the reaction AlH(CH3)2I* → Al(CH3)2I* + H* on Al-terminated Al3Ti(110) | harmonic transition-state theory on RPBE//rev-vdW-DF2 (remark: an adsorbate has partly split) | common logarithm of the rate constant of the back reaction in s⁻¹ per site, at 300 °C and unit coverages: 12.2
conversion of Al(N(CH3)2)3 and Ta(CH3)3Cl2 into Al(N(CH3)2)3Cl and Ta(CH3)3Cl (all adsorbed) on the aluminum-terminated (110) face of Al3Ta | harmonic transition-state theory on rev-vdW-DF2 (remark: this method missed its lab check on barriers) | common logarithm of the rate constant of the back reaction in s⁻¹ per site, at 300 °C and unit coverages: -3.4
reaction cyclo[CH2CH2CH2CH2CH2]* → cyclo[CH2CH2CH2CH2CH]* + H* on Si-terminated C49-TiSi2(021) (axes a < c < b) | harmonic transition-state theory on RPBE//rev-vdW-DF2 | common logarithm of the rate constant of the back reaction in s⁻¹ per site, at 300 °C and unit coverages: -1.1 | common logarithm of the reaction probability per molecule striking the surface from the gas at 300 °C: -18.9
RuO3(OH) + H → RuO3 + H2O reaction with all species adsorbed on Ru(10-11) | harmonic transition-state theory on rev-vdW-DF2 (remark: this method missed its lab check on barriers; the saddle is only one stage's, and another may be higher; the barrier may be far too high, as the path may not begin at the reactant's lowest pose; the path may not begin at the reactant's pose; DFT didn't follow the whole path) | common logarithm of the rate constant of the back reaction in s⁻¹ per site, at 300 °C and unit coverages: 8.9
SiHI3* → SiHI2* + I* on the Si-terminated NbSi2(10-12) surface | harmonic transition-state theory on RPBE//rev-vdW-DF2 (remark: the barrier may be too low, as DFT didn't follow the whole path) | common logarithm of the rate constant of the back reaction in s⁻¹ per site, at 300 °C and unit coverages: 3.8 | common logarithm of the reaction probability per molecule striking the surface from the gas at 300 °C: -5.7
SiI2CH2CHCH2(ads) → SiICH2CHCH2(ads) + I(ads) on NiSi(111) with mixed Ni/Si termination | harmonic transition-state theory on optB88-vdW//rev-vdW-DF2 (remark: the same calculation in rev-vdW-DF2 missed its lab check on barriers; the surface itself rearranges) | common logarithm of the rate constant of the back reaction in s⁻¹ per site, at 300 °C and unit coverages: 7.1
surface reaction Ni(TMEDA)Cl2(ads) + AlI2(ads) → Ni(TMEDA)Cl(ads) + AlClI2(ads) on NiAl(110) with Al/Ni termination, tmeda: tetramethylethylenediamine | harmonic transition-state theory on r2SCAN+rVV10//rev-vdW-DF2 (remark: the same calculation in rev-vdW-DF2 missed its lab check on barriers; a pose with a barely broken bond is lower; further bonds break past the saddle) | common logarithm of the rate constant of the back reaction in s⁻¹ per site, at 300 °C and unit coverages: 5.0
SiCl2F2(ads) → SiClF2(ads) + Cl(ads) on Si-terminated RhSi(011) (MnP type, axes b < a < c) | harmonic transition-state theory on RPBE//rev-vdW-DF2 | common logarithm of the rate constant of the back reaction in s⁻¹ per site, at 300 °C and unit coverages: -5.2 | common logarithm of the reaction probability per molecule striking the surface from the gas at 300 °C: -14.9
Al(CH3)3* + RhCl(CO)2* → Al(CH3)3Cl* + Rh(CO)2* on Rh(111) | harmonic transition-state theory on optB88-vdW//rev-vdW-DF2 (remark: the same calculation in rev-vdW-DF2 missed its lab check on barriers; a pose with a barely broken bond is lower; only an estimate, as no saddle converged) | common logarithm of the rate constant of the back reaction in s⁻¹ per site, at 300 °C and unit coverages: 11.9
Al(CH3)2* + MoCl5* → Al(CH3)2Cl* + MoCl4* on Mo(111) | harmonic transition-state theory on RPBE//rev-vdW-DF2 (remark: no saddle was found on the path; further bonds break past the saddle) | common logarithm of the rate constant of the back reaction in s⁻¹ per site, at 300 °C and unit coverages: 4.8
reaction Co(acac)3* + H* → Co(acac)2* + Hacac* on Al/Co-terminated CoAl(110), Hacac: acetylacetone (enol), acac: acetylacetonate | harmonic transition-state theory on rev-vdW-DF2 (remark: this method missed its lab check on barriers; DFT didn't follow the whole path) | common logarithm of the rate constant of the back reaction in s⁻¹ per site, at 300 °C and unit coverages: -3.1
the reaction Al(acac)(CH3)2* → Al(CH3)2* + acac* on Al/Ir-terminated IrAl(110), acac: acetylacetonate | harmonic transition-state theory on optB88-vdW//rev-vdW-DF2 (remark: the same calculation in rev-vdW-DF2 missed its lab check on barriers; the saddle has no imaginary mode on a rigid slab; the barrier may be far too high, as the path may not begin at the reactant's lowest pose; DFT didn't follow the whole path) | common logarithm of the rate constant of the back reaction in s⁻¹ per site, at 300 °C and unit coverages: 6.4 | common logarithm of the reaction probability per molecule striking the surface from the gas at 300 °C: -4.3
reaction Si2* → 2 Si* on Si-terminated tetragonal WSi2(112) | harmonic transition-state theory on RPBE//rev-vdW-DF2 (remark: the saddle has no imaginary mode on a rigid slab; the surface itself rearranges) | common logarithm of the rate constant of the back reaction in s⁻¹ per site, at 300 °C and unit coverages: 11.6
SiH3SiHSiH3* → SiH3SiH* + SiH3* on Ni-terminated δ-Ni2Si(100) (b < a < c) | harmonic transition-state theory on rev-vdW-DF2 (remark: this method missed its lab check on barriers; the barrier may be too low, as DFT didn't follow the whole path; only an estimate, as no saddle converged) | common logarithm of the rate constant of the back reaction in s⁻¹ per site, at 300 °C and unit coverages: 5.4
B–O bond cleavage in adsorbed BO, leaving B* and O*, on tetragonal MoSi2(112) with Si termination | harmonic transition-state theory on optB88-vdW//rev-vdW-DF2 (remark: the same calculation in rev-vdW-DF2 missed its lab check on barriers; the surface itself rearranges; an adsorbed atom has sunk below the surface; a lower path, on which other bonds change too, may exist) | common logarithm of the rate constant of the back reaction in s⁻¹ per site, at 300 °C and unit coverages: -0.6
decomposition of adsorbed COH to adsorbed OH and adsorbed atomic carbon on Al/Sc-terminated Al3Sc(111) | harmonic transition-state theory on rev-vdW-DF2 (remark: this method missed its lab check on barriers; an adsorbed atom has sunk below the surface; no saddle, as the path falls straight to the products) | common logarithm of the rate constant of the back reaction in s⁻¹ per site, at 300 °C and unit coverages: -11.5
reaction Al(N(CH3)2)2* + TiCpCl3* → Al(N(CH3)2)2Cl* + TiCpCl2* on Al-terminated γ-TiAl(110) | harmonic transition-state theory on optB88-vdW//rev-vdW-DF2 (remark: the same calculation in rev-vdW-DF2 missed its lab check on barriers; close to its periodic image, so may depend on the cell's size) | common logarithm of the rate constant of the back reaction in s⁻¹ per site, at 300 °C and unit coverages: 5.3
elementary step HF(ads) + O(ads) → OH(ads) + F(ads) on Ir(111) | harmonic transition-state theory on optB88-vdW//rev-vdW-DF2 (remark: the same calculation in rev-vdW-DF2 missed its lab check on barriers; a lower minimum than the products' lies just after the saddle) | common logarithm of the rate constant of the back reaction in s⁻¹ per site, at 300 °C and unit coverages: 13.1
reaction BC* → B* + C* on Si-terminated IrSi(011) (axes b < a < c) | harmonic transition-state theory on RPBE//rev-vdW-DF2 | common logarithm of the rate constant of the back reaction in s⁻¹ per site, at 300 °C and unit coverages: 6.8
surface reaction AlCl2(ads) + CuCl(ads) → AlCl3(ads) + Cu(ads) on Al-terminated θ-CuAl2(001) | harmonic transition-state theory on optB88-vdW//rev-vdW-DF2 (remark: the same calculation in rev-vdW-DF2 missed its lab check on barriers; the surface itself rearranges; a lower minimum than the products' lies just after the saddle) | common logarithm of the rate constant of the back reaction in s⁻¹ per site, at 300 °C and unit coverages: 8.5
formation of adsorbed carbon and boron atoms from adsorbed BC on silicon-terminated NiSi2(111) | harmonic transition-state theory on RPBE//rev-vdW-DF2 (remark: a lower minimum than the products' lies just after the saddle) | common logarithm of the rate constant of the back reaction in s⁻¹ per site, at 300 °C and unit coverages: 7.7
AlH2* dissociation to AlH* + H* at the (111) surface of platinum | harmonic transition-state theory on optB88-vdW//rev-vdW-DF2 (remark: the same calculation in rev-vdW-DF2 missed its lab check on barriers) | common logarithm of the rate constant of the back reaction in s⁻¹ per site, at 300 °C and unit coverages: 8.1
splitting of Co(CH2CCH2)(CO)3* into co-products Co(CO)3* and CH2CCH2* on the (0001) face of cobalt | harmonic transition-state theory on optB88-vdW//rev-vdW-DF2 (remark: the same calculation in rev-vdW-DF2 missed its lab check on barriers; a ligand is bound by another atom than usual; the program warned about an electronic state) | common logarithm of the rate constant of the back reaction in s⁻¹ per site, at 300 °C and unit coverages: 8.8
the reaction CH3C(CH3)N* → CH3C(CH2)N* + H* on Si-terminated TaSi2(10-12) | harmonic transition-state theory on rev-vdW-DF2 (remark: this method missed its lab check on barriers; the surface itself rearranges) | common logarithm of the rate constant of the back reaction in s⁻¹ per site, at 300 °C and unit coverages: 3.2
the reaction cyclo[CH(SiH)CHCHCHCH]* → cyclo[CH(Si)CHCHCHCH]* + H* on Sc/Si-terminated ScSi(010) (axes c < a < b) | harmonic transition-state theory on r2SCAN+rVV10//rev-vdW-DF2 (remark: the same calculation in rev-vdW-DF2 missed its lab check on barriers) | common logarithm of the rate constant of the back reaction in s⁻¹ per site, at 300 °C and unit coverages: 7.6
the reaction SiH2Cl* → SiHCl* + H* on W(110) | harmonic transition-state theory on RPBE//rev-vdW-DF2 | common logarithm of the rate constant of the back reaction in s⁻¹ per site, at 300 °C and unit coverages: 8.7
Al(C2H5)3* + RhF6* -> Al(C2H5)3F* + RhF5* on Al/Rh-terminated RhAl (110) | harmonic transition-state theory on rev-vdW-DF2 (remark: this method missed its lab check on barriers; a bond is so stretched that an adsorbate may be little more than its pieces; the saddle is mainly another motion than the bond's breaking; further bonds break past the saddle) | common logarithm of the rate constant of the back reaction in s⁻¹ per site, at 300 °C and unit coverages: -20.0
splitting of surface-bound SiH2OCH(CH2N(CH3)2)(CH3) into surface-bound SiHOCH(CH2N(CH3)2)(CH3) and one hydrogen adatom on the (111) face of nickel | harmonic transition-state theory on optB88-vdW//rev-vdW-DF2 (remark: the same calculation in rev-vdW-DF2 missed its lab check on barriers) | common logarithm of the rate constant of the back reaction in s⁻¹ per site, at 300 °C and unit coverages: 9.6